Sc2CuSi2 in P4/mbm, tetragonal, (100) face
functional: DFT-r2SCAN
workfunction: 3.86 eV

Ta5PtZn2 in P-4m2, tetragonal, (001) face
functional: DFT-r2SCAN
workfunction: 4.63 eV

YAu2 in I4/mmm, tetragonal, (110) face
functional: DFT-r2SCAN
workfunction: 3.75 eV

Dy3Ni3Cu in Cmcm, (010) surface, no spin
functional: DFT-r2SCAN
workfunction: 2.47 eV

NbFeSi2 in Pbam, orthorhombic, (021) face
functional: DFT-r2SCAN
workfunction: 4.63 eV

TaMnSi in Pnma, orthorhombic, (112) face
functional: DFT-r2SCAN
workfunction: 4.48 eV

Ti2Ir3Al in C2/m, monoclinic, (11-2) face
functional: DFT-r2SCAN
workfunction: 4.61 eV

Ti5N4 in P-3m1, trigonal, (10-14) face
functional: DFT-r2SCAN
workfunction: 2.95 eV